- Cd<sub>2</sub>Re<sub>2</sub>O<sub>7</sub> [Fd-3m]: DFT (PBE) density of states within about 0.4 eV of the Fermi energy 0.558 states/eV per atom, spin polarisation in the vicinity of the Fermi level -5.10 %, largest atomic spin magnetic moment 0.541 μ_B
- TaV<sub>4</sub>WC<sub>6</sub> [P-6], (0001) biaxial strain, ε = +1.6%: r2SCAN+rVV10 density of states within about 0.4 eV of the Fermi energy 0.844 states/eV per atom
- TiVW<sub>2</sub>N<sub>2</sub> [C222<sub>1</sub>], (001) biaxial strain, ε = -3%: DFT (PBEsol) density of states within about 0.4 eV of the Fermi energy 0.421 states/eV per atom
- AuBi [P3m1], with the lattice vectors of AuIn: DFT (PBE) density of states within about 0.4 eV of the Fermi energy 0.461 states/eV per atom